Relaxed structures from a DFT study of interstitial B at the 30° Shockley partial in C (Fd-3m)

They can include metastable forms and reference structures, such as a clean host or a free molecule. Learned potentials proposed many of the starting structures, and made any amorphous part.

The defect in the dipole's cell (BC576, net moment 1 μB), relaxed in r2SCAN:
577
Lattice="13.4648 -12.3769 0.6472 12.7765 12.3769 -0.4994 0 0 10.0687" pbc="T T T"
C 7.854 5.924 -0.177
C 10.807 3.853 -0.055
C 16.609 4.384 -0.066
C 12.253 5.909 -0.054
C 16.603 5.914 -0.081
C 9.328 6.432 -0.113
C 18.048 6.431 -0.124
C 9.345 7.981 -0.099
C 9.396 1.783 -0.021
C 13.761 1.8 0.02
C 10.841 2.31 -0.013
C 15.194 2.321 0
C 15.169 3.861 -0.036
C 12.261 4.368 -0.041
C 13.708 6.421 -0.048
C 13.72 7.961 -0.037
C 10.824 8.485 -0.049
C 15.17 8.47 -0.044
C 10.876 10.027 -0.006
C 15.198 10.01 -0.011
C 12.348 10.544 0.023
C 8.113 -0.293 0.136
C 12.385 -0.263 0.09
C 9.502 0.237 0.08
C 13.814 0.255 0.073
C 8.139 -1.856 0.209
C 16.816 -1.789 0.184
C 18.374 -4.352 0.313
C 6.733 -3.945 0.314
C 6.733 -2.458 0.305
C 5.277 -4.43 0.376
C 19.853 -3.811 0.383
C 19.835 -2.218 0.365
B 20.607 0.167 0.402
C 3.854 -1.86 0.466
C 21.475 -1.792 0.56
C 3.89 -0.281 0.557
C 2.514 0.251 0.618
C 21.901 -0.302 0.698
C 2.634 1.817 0.738
C 25.915 -0.264 0.754
C 24.514 0.264 0.777
C 4.132 2.319 0.803
C 4.161 3.866 0.864
C 21.657 2.36 0.99
C 21.674 3.897 1.006
C 5.642 4.363 0.978
C 7.118 6.453 1.044
C 8.603 3.845 1.14
C 18.767 4.432 1.131
C 18.77 5.941 1.118
C 6.026 -0.438 1.202
C 7.18 1.746 1.156
C 20.154 1.967 1.158
C 8.634 2.296 1.189
C 17.34 2.352 1.231
C 12.994 3.855 1.23
C 17.331 3.888 1.189
C 10.066 4.366 1.18
C 14.439 4.371 1.222
C 10.06 5.914 1.166
C 14.432 5.908 1.208
C 11.525 6.424 1.198
C 15.879 6.423 1.19
C 11.541 7.967 1.213
C 15.887 7.955 1.196
C 13.005 8.478 1.231
C 14.545 -0.257 1.349
C 11.647 0.25 1.34
C 15.958 0.268 1.333
C 11.583 1.795 1.272
C 15.918 1.815 1.269
C 13.024 2.313 1.266
C 13.046 10.021 1.271
C 14.502 10.536 1.275
C 11.771 -10.544 1.372
C 13.219 -10.027 1.379
C 13.243 -8.485 1.426
C 14.703 -7.974 1.445
C 13.225 -3.863 1.446
C 13.187 -2.322 1.415
C 10.281 -1.818 1.422
C 14.624 -1.803 1.41
C 10.22 -0.273 1.365
C 18.7 -0.18 1.405
C 7.344 0.202 1.353
C 10.347 -7.969 1.468
C 10.348 -6.434 1.481
C 14.71 -6.431 1.466
C 11.796 -5.918 1.461
C 16.172 -5.918 1.499
C 11.781 -4.38 1.454
C 16.158 -4.372 1.492
C 8.882 -3.886 1.499
C 17.618 -3.847 1.533
C 8.857 -2.348 1.467
C 17.572 -2.303 1.493
C 19.017 -1.732 1.533
C 19.115 -6.446 1.621
C 7.45 -5.937 1.565
C 7.446 -4.418 1.559
C 6.009 -1.911 1.551
C 19.931 0.506 1.617
C 20.593 -4.354 1.685
C 4.555 -3.916 1.659
C 4.573 -2.393 1.672
C 22.083 -3.87 1.793
C 22.131 -2.329 1.845
C 4.74 0.213 1.792
C 23.637 -1.824 1.912
C 1.799 -0.271 1.859
C 0.389 0.258 1.892
C 23.783 -0.257 2.032
C 22.394 0.265 2.044
C 4.866 1.767 2.058
C 22.39 1.84 2.177
C 6.384 2.249 2.304
C 6.383 3.827 2.287
C 20.95 4.421 2.296
C 7.853 5.923 2.34
C 19.467 2.489 2.407
C 19.481 3.962 2.379
C 7.854 4.358 2.357
C 16.602 5.918 2.44
C 9.326 6.432 2.405
C 18.048 6.439 2.398
C 9.341 7.982 2.419
C 9.388 1.782 2.5
C 13.76 1.801 2.541
C 18.045 1.867 2.502
C 10.837 2.308 2.506
C 15.191 2.324 2.523
C 10.805 3.852 2.463
C 15.168 3.863 2.485
C 12.26 4.367 2.477
C 16.607 4.389 2.456
C 12.253 5.909 2.464
C 13.708 6.422 2.47
C 13.721 7.962 2.481
C 10.82 8.485 2.47
C 15.175 8.473 2.473
C 10.867 10.027 2.516
C 15.21 10.014 2.506
C 12.338 10.543 2.545
C 13.924 -10.55 2.624
C 12.389 -0.262 2.611
C 16.651 -0.243 2.638
C 9.463 0.239 2.611
C 13.813 0.256 2.597
C 18.005 0.292 2.608
C 11.053 -10.02 2.658
C 15.392 -10.034 2.652
C 11.069 -8.482 2.703
C 15.425 -8.491 2.704
C 12.52 -7.969 2.696
C 12.524 -6.43 2.714
C 13.977 -5.917 2.72
C 9.612 -4.391 2.745
C 13.962 -4.377 2.715
C 11.05 -3.869 2.714
C 15.412 -3.861 2.729
C 11.017 -2.328 2.683
C 15.368 -2.32 2.696
C 8.116 -1.837 2.731
C 12.449 -1.808 2.662
C 16.805 -1.791 2.71
C 8.021 -0.302 2.664
C 16.899 -7.986 2.755
C 8.179 -6.44 2.797
C 16.908 -6.434 2.776
C 9.623 -5.923 2.753
C 18.378 -5.921 2.843
C 18.373 -4.358 2.828
C 6.713 -3.9 2.837
C 6.7 -2.356 2.826
C 5.273 -4.417 2.897
C 19.849 -3.825 2.893
C 19.843 -2.253 2.873
C 3.889 -1.86 2.982
C 21.389 -1.775 3.078
C 3.996 -0.301 3.063
C 2.56 0.246 3.119
C 21.566 -0.224 3.249
C 20.219 0.439 3.163
C 25.891 -0.264 3.28
C 24.48 0.263 3.307
C 2.645 1.811 3.25
C 4.136 2.311 3.316
C 4.164 3.863 3.378
C 21.672 2.388 3.483
C 21.682 3.909 3.518
C 5.643 4.361 3.494
C 20.235 1.917 3.556
C 18.772 5.94 3.642
C 7.117 6.451 3.561
C 7.159 1.739 3.683
C 8.626 2.29 3.709
C 8.599 3.843 3.658
C 12.994 3.854 3.748
C 17.332 3.889 3.713
C 10.064 4.365 3.697
C 14.44 4.371 3.741
C 18.77 4.43 3.655
C 10.058 5.913 3.683
C 14.432 5.908 3.727
C 11.524 6.424 3.715
C 15.879 6.422 3.71
C 11.539 7.967 3.729
C 15.886 7.952 3.716
C 13.004 8.478 3.748
C 18.918 -0.203 3.795
C 11.585 1.795 3.789
C 15.92 1.815 3.795
C 13.024 2.314 3.785
C 17.344 2.354 3.753
C 13.044 10.021 3.785
C 14.502 10.536 3.789
C 11.755 -10.545 3.892
C 13.21 -10.027 3.897
C 13.239 -8.486 3.944
C 13.187 -2.322 3.935
C 10.283 -1.818 3.934
C 14.624 -1.803 3.933
C 10.226 -0.272 3.874
C 14.543 -0.257 3.882
C 7.269 0.201 3.938
C 11.65 0.25 3.851
C 15.955 0.266 3.867
C 10.349 -7.962 3.983
C 14.701 -7.973 3.963
C 10.35 -6.431 3.997
C 14.709 -6.43 3.984
C 11.796 -5.917 3.979
C 16.173 -5.917 4.016
C 11.782 -4.379 3.972
C 16.162 -4.369 4.009
C 8.883 -3.886 4.01
C 13.226 -3.863 3.964
C 17.626 -3.845 4.048
C 8.858 -2.348 3.979
C 17.591 -2.295 4.005
C 19.062 -1.74 4.028
C 19.115 -6.448 4.137
C 7.451 -5.938 4.075
C 7.447 -4.419 4.067
C 20.59 -4.358 4.201
C 4.551 -3.92 4.184
C 4.564 -2.401 4.21
C 5.984 -1.908 4.162
C 22.075 -3.865 4.306
C 22.106 -2.317 4.354
C 23.609 -1.818 4.422
C 1.804 -0.272 4.365
C 4.664 0.219 4.375
C 0.384 0.257 4.397
C 5.972 -0.435 4.525
C 23.71 -0.254 4.534
C 22.285 0.286 4.562
C 4.846 1.776 4.587
C 22.364 1.847 4.695
C 6.377 2.261 4.824
C 6.379 3.83 4.805
C 20.956 4.413 4.81
C 19.521 2.377 4.879
C 19.51 3.904 4.876
C 7.854 4.359 4.875
C 7.853 5.923 4.857
C 9.325 6.433 4.921
C 18.05 6.431 4.918
C 9.339 7.986 4.934
C 9.396 1.784 5.014
C 18.104 1.837 4.994
C 10.84 2.31 5.022
C 15.197 2.322 5.042
C 10.807 3.852 4.98
C 15.171 3.861 5.004
C 12.26 4.368 4.994
C 16.611 4.384 4.975
C 12.253 5.908 4.981
C 16.604 5.914 4.959
C 13.707 6.421 4.987
C 13.72 7.959 4.997
C 10.817 8.487 4.984
C 15.171 8.47 4.991
C 10.858 10.031 5.028
C 15.199 10.009 5.023
C 13.921 -10.552 5.137
C 12.384 -0.263 5.132
C 16.747 -0.244 5.12
C 9.502 0.237 5.115
C 13.813 0.255 5.118
C 18.185 0.299 5.064
C 13.762 1.8 5.06
C 12.334 10.545 5.056
C 11.039 -10.023 5.176
C 15.392 -10.037 5.166
C 11.064 -8.483 5.22
C 15.425 -8.493 5.219
C 12.518 -7.971 5.213
C 12.523 -6.43 5.232
C 13.978 -5.916 5.237
C 13.965 -4.374 5.232
C 11.049 -3.868 5.231
C 15.419 -3.857 5.246
C 11.015 -2.328 5.201
C 15.382 -2.314 5.21
C 8.139 -1.857 5.244
C 12.448 -1.808 5.181
C 16.835 -1.786 5.219
C 8.113 -0.293 5.171
C 16.899 -7.988 5.271
C 8.177 -6.44 5.315
C 16.909 -6.435 5.292
C 9.622 -5.923 5.271
C 9.61 -4.39 5.263
C 18.376 -4.358 5.345
C 6.733 -2.458 5.34
C 18.379 -5.922 5.359
C 5.277 -4.43 5.416
C 6.733 -3.945 5.351
C 19.851 -3.827 5.411
C 19.853 -2.255 5.394
C 3.855 -1.86 5.5
C 21.381 -1.778 5.605
C 3.892 -0.281 5.59
C 2.516 0.251 5.649
C 25.883 -0.265 5.784
C 21.522 -0.229 5.794
C 24.454 0.263 5.812
C 2.635 1.817 5.771
C 4.132 2.319 5.837
C 4.161 3.866 5.898
C 21.67 2.383 6.011
C 21.68 3.904 6.039
C 5.642 4.362 6.012
C 20.242 0.42 6.101
C 20.245 1.882 6.119
C 7.118 6.451 6.079
C 6.027 -0.438 6.236
C 7.18 1.746 6.19
C 8.633 2.296 6.224
C 8.602 3.846 6.174
C 17.347 3.872 6.223
C 10.065 4.366 6.213
C 18.787 4.395 6.164
C 10.059 5.913 6.199
C 14.433 5.908 6.244
C 18.78 5.921 6.155
C 11.524 6.423 6.23
C 15.881 6.422 6.226
C 11.541 7.966 6.243
C 15.888 7.954 6.231
C 11.584 1.794 6.308
C 15.943 1.808 6.302
C 13.025 2.313 6.302
C 17.374 2.334 6.26
C 12.995 3.854 6.265
C 14.441 4.371 6.258
C 13.005 8.477 6.262
C 13.046 10.019 6.299
C 14.502 10.536 6.304
C 11.747 -10.546 6.407
C 13.208 -10.03 6.413
C 13.192 -2.32 6.45
C 14.635 -1.801 6.445
C 10.219 -0.274 6.401
C 14.57 -0.258 6.385
C 18.948 -0.214 6.374
C 7.344 0.202 6.388
C 11.646 0.25 6.376
C 16.006 0.265 6.364
C 13.238 -8.487 6.46
C 10.347 -7.965 6.502
C 14.701 -7.975 6.479
C 10.35 -6.433 6.515
C 14.71 -6.43 6.5
C 11.796 -5.917 6.496
C 16.174 -5.917 6.533
C 11.782 -4.379 6.489
C 16.164 -4.369 6.526
C 8.882 -3.888 6.534
C 13.228 -3.862 6.48
C 8.856 -2.349 6.503
C 17.6 -2.296 6.523
C 10.281 -1.819 6.457
C 7.453 -5.944 6.6
C 7.447 -4.422 6.595
C 17.629 -3.845 6.566
C 6.009 -1.911 6.586
C 19.07 -1.749 6.557
C 19.115 -6.447 6.655
C 20.592 -4.358 6.72
C 4.556 -3.917 6.695
C 4.574 -2.394 6.707
C 22.077 -3.867 6.824
C 4.742 0.214 6.826
C 22.111 -2.319 6.874
C 23.615 -1.82 6.938
C 1.801 -0.271 6.883
C 0.392 0.257 6.911
C 23.725 -0.257 7.05
C 22.299 0.287 7.1
C 4.867 1.767 7.092
C 22.368 1.845 7.22
C 6.384 2.25 7.338
C 6.383 3.827 7.321
C 20.957 4.404 7.332
C 19.523 2.366 7.433
C 19.512 3.893 7.407
C 7.854 4.359 7.392
C 7.853 5.924 7.375
C 9.327 6.431 7.436
C 18.053 6.429 7.429
C 9.344 7.979 7.448
C 9.387 1.782 7.534
C 18.105 1.829 7.521
C 10.837 2.308 7.54
C 10.805 3.852 7.497
C 15.174 3.859 7.516
C 12.26 4.367 7.511
C 16.616 4.38 7.486
C 12.253 5.909 7.498
C 16.607 5.912 7.471
C 13.708 6.422 7.503
C 13.722 7.962 7.513
C 10.823 8.482 7.497
C 15.176 8.473 7.506
C 10.874 10.022 7.538
C 15.211 10.015 7.537
C 12.394 -0.263 7.642
C 16.747 -0.245 7.641
C 9.462 0.239 7.645
C 13.825 0.255 7.625
C 18.174 0.289 7.609
C 13.768 1.799 7.572
C 15.203 2.319 7.552
C 12.346 10.542 7.566
C 13.924 -10.55 7.653
C 11.043 -10.023 7.697
C 15.392 -10.034 7.683
C 11.065 -8.483 7.739
C 15.425 -8.491 7.737
C 12.518 -7.97 7.73
C 12.524 -6.43 7.749
C 13.965 -4.374 7.748
C 11.05 -3.87 7.748
C 11.018 -2.329 7.717
C 15.382 -2.315 7.726
C 12.452 -1.808 7.695
C 16.832 -1.788 7.735
C 8.021 -0.302 7.699
C 16.899 -7.986 7.789
C 8.179 -6.45 7.834
C 16.909 -6.434 7.81
C 9.623 -5.927 7.789
C 13.979 -5.916 7.754
C 9.612 -4.394 7.78
C 15.42 -3.857 7.762
C 8.116 -1.838 7.765
C 18.38 -5.92 7.878
C 5.275 -4.422 7.929
C 18.377 -4.356 7.864
C 6.714 -3.903 7.871
C 19.853 -3.824 7.933
C 6.7 -2.357 7.86
C 19.854 -2.252 7.918
C 3.889 -1.859 8.015
C 21.399 -1.78 8.129
C 3.996 -0.301 8.095
C 2.562 0.246 8.149
C 25.913 -0.264 8.283
C 21.58 -0.237 8.343
C 24.519 0.263 8.304
C 2.646 1.812 8.282
C 4.137 2.311 8.349
C 4.164 3.864 8.412
C 21.675 2.375 8.544
C 5.643 4.362 8.528
C 21.681 3.9 8.563
C 7.118 6.453 8.598
C 7.158 1.739 8.717
C 20.239 1.886 8.691
C 8.626 2.291 8.743
C 8.599 3.843 8.692
C 17.34 3.876 8.738
C 10.064 4.365 8.731
C 18.779 4.406 8.68
C 10.059 5.913 8.717
C 18.777 5.926 8.667
C 11.525 6.423 8.748
C 15.879 6.421 8.741
C 15.886 7.952 8.748
C 11.586 1.795 8.821
C 15.933 1.81 8.817
C 13.026 2.313 8.816
C 17.359 2.34 8.776
C 12.995 3.854 8.78
C 14.441 4.37 8.772
C 14.433 5.907 8.759
C 11.542 7.966 8.761
C 13.006 8.478 8.78
C 13.049 10.021 8.815
C 14.505 10.537 8.82
C 11.767 -10.544 8.919
C 13.216 -10.025 8.928
C 10.227 -0.272 8.906
C 14.559 -0.258 8.897
C 18.9 -0.211 8.899
C 11.651 0.25 8.882
C 15.985 0.265 8.878
C 13.242 -8.484 8.977
C 10.349 -7.966 9.022
C 14.703 -7.972 8.996
C 10.35 -6.433 9.033
C 14.71 -6.429 9.018
C 11.796 -5.917 9.013
C 11.782 -4.379 9.006
C 16.162 -4.37 9.043
C 8.882 -3.888 9.044
C 13.227 -3.862 8.997
C 8.858 -2.349 9.013
C 13.19 -2.321 8.966
C 17.589 -2.298 9.041
C 10.283 -1.819 8.968
C 14.63 -1.802 8.96
C 7.268 0.201 8.972
C 20.279 0.39 8.952
C 7.452 -5.944 9.107
C 16.174 -5.917 9.05
C 7.447 -4.423 9.1
C 17.625 -3.845 9.084
C 19.049 -1.745 9.075
C 19.116 -6.446 9.172
C 20.594 -4.352 9.239
C 4.552 -3.921 9.215
C 4.563 -2.401 9.242
C 5.983 -1.908 9.196
C 22.088 -3.875 9.337
C 22.139 -2.34 9.38
C 23.653 -1.828 9.442
C 1.81 -0.271 9.395
C 4.662 0.22 9.41
C 0.398 0.259 9.423
C 23.842 -0.261 9.522
C 5.971 -0.435 9.559
C 22.493 0.252 9.551
C 4.845 1.777 9.621
C 22.41 1.833 9.727
C 6.38 3.831 9.839
C 20.951 4.411 9.85
C 6.376 2.261 9.859
C 19.493 3.922 9.926
C 7.854 4.359 9.909
C 18.072 1.845 10.039
C 19.485 2.413 9.956
C 18.101 0.298 10.13
C 13.928 -10.55 10.169
C 11.061 -10.018 10.214
C 15.395 -10.035 10.199
C 12.522 -7.968 10.248
C 11.015 -2.328 10.234
C 15.374 -2.317 10.243
C 12.448 -1.808 10.212
C 16.703 -0.242 10.156
C 11.072 -8.481 10.256
C 15.427 -8.491 10.253
C 16.9 -7.987 10.305
C 12.525 -6.43 10.266
C 16.909 -6.433 10.327
C 9.621 -5.924 10.306
C 13.978 -5.916 10.271
C 9.61 -4.391 10.297
C 13.963 -4.375 10.265
C 11.049 -3.869 10.265
C 15.415 -3.859 10.279
C 8.176 -6.441 10.351
C 18.38 -5.919 10.395
